DFT results

1. NaBiTi₂O₆ (space group P4mm), under 2 GPa pressure: LDA (remark: doubtful) electron band mass 0.75 m₀
2. Ti₂NbN₃ (space group P3̄m1), under uniaxial strain of +1.5% in the [0001] direction: PBE V/N 10.0 Å^3/atom
3. PdPtSbBi (space group P3m1), shear strain of +3.6% between the [112̄0] and [0001] directions: PBE electronic density of states near the Fermi level (within about 0.2 eV) 0.554 states/eV per atom, mean Fermi velocity ⟨vF⟩ 6.967 10⁵ m/s, E_strained − E_unstrained 2.663 meV atom⁻¹, τ_shear 1.040 GPa
4. Sc₄InN₅ (space group C2/m): PBEsol cell length a 10.54 Å, lattice parameter b 3.193 Å, c 7.790 Å, D_calc 5.299 g/cm³, average distance from each atom to its closest neighbor 2.208 Å, β (conventional cell) 119.3 deg